First-principles data

compound & symmetry & system & measured & theory & result \\
\hline
Td-tungsten ditelluride & - & two-dimensional (2D) nanosheet, N = 2 layers & - & rVV10 & cleavage energy E_cl 0.44 J m-2 \\
SrLaTeSe (11-20) surface & R3m, rhombohedral & 4.4 Å thin film & - & hybrid DFT (HSE06) & work function φ 2.35 eV \\
Sr2IrCu3Ga4 & P-4m2, tetragonal & neutral interstitial Ir (Ir_{i}), 30-atom host supercell & - & DFT (PBEsol) & density of states within about 0.4 eV of the Fermi energy 0.444 states/eV per atom \\
OsBiSe & P2_1/c, monoclinic & - & density 12.54 g/cm³ (arsenopyrite type, 298 K, X-ray density) & DFT (r2SCAN) & lattice constant a 6.573 angstrom; cell parameter along the b axis 6.451 angstrom; unit-cell edge length c 6.585 angstrom; density ρ 12.37 g/cm³; ⟨d_NN⟩ 2.545 angstrom; cell angle beta (conventional cell) 113.2 ° \\
TaPO5 & P4/nmm, tetragonal & - & - & DFT (r2SCAN) & lattice constant a 6.451 angstrom; unit-cell edge length c 3.996 angstrom; density ρ 5.830 g/cm³; ⟨d_NN⟩ 1.609 angstrom; average distance from Ta to its 6 nearest neighbors 1.989 angstrom \\
HfZrTiPd2Ni2As4 & Pm, monoclinic & - & - & DFT (r2SCAN) & lattice constant a 6.446 angstrom; cell parameter along the b axis 3.822 angstrom; unit-cell edge length c 7.368 angstrom \\
Ag8In2Sn & C2/m, monoclinic & - & - & MGGAC & density of states within about 0.4 eV of the Fermi energy 0.268 states/eV per atom \\
LuCoH3 (100) surface & Cmcm, orthorhombic & 7.1 Å thin film & - & r2SCAN+rVV10 & E_vac − E_CBM 3.07 eV \\